Calculated properties

Task: estimate the DFT (PBE) result for Hf1 O3 Yb1 (space group Pm-3m).
Answer: energy of formation -3.08 eV/atom

Q: What does r²SCAN+U give for Co2 O5 Rb3 (space group C2/m)?
A: The energy of formation is -1.38 eV/atom.